CH3OH* + F* → CH3O* + HF* on Rh(111) (9.9 F/nm² precoverage), slab area 1.01 × 10⁻¹⁴ cm² per cell | RPBE//rev-vdW-DF2 | activation barrier from the separately adsorbed reactants: 0.79 eV
TiCl4* + SiI3* → TiCl3* + SiClI3* on the Si/Ti-terminated C54-TiSi2(131) surface, Miller indices referred to axes a < b < c | rev-vdW-DF2 (remark: this method missed its lab check; the saddle has no imaginary mode on a rigid slab; close to its periodic image, so may depend on the cell's size; a much lower path may exist; a reactant or product has no intact minimum; further bonds break past the saddle) | activation barrier from the separately adsorbed reactants: 1.56 eV
surface step CF3C(O)2CHC(CF3)O* + O* → CF3C(O)2CC(CF3)O* + OH* on the (100) face of iridium | optB88-vdW//rev-vdW-DF2 (remark: the same calculation in rev-vdW-DF2 missed its lab check) | activation barrier from the separately adsorbed reactants: 1.08 eV
reaction Al(CH3CH(CH2)CH3)3F* + ZrF3* → Al(CH3CH(CH2)CH3)2F* + Zr(CH3CH(CH2)CH3)F3* on Al-terminated D023-ZrAl3(110) | RPBE//rev-vdW-DF2 (remark: the barrier may be too low, as DFT didn't follow the whole path) | activation barrier from the separately adsorbed reactants: 0.80 eV